Calculated properties

- Hf3ZrO8 (space group Pmm2), neutral Hf vacancy (site 1 of 2), 24-atom cell: DFT (PBE) (remark: doubtful: the moment doesn't fit the electron count, so bands are partly filled on this k-mesh) net spin moment of the cell 3.079 μB, largest spin moment on one atom 0.640 μB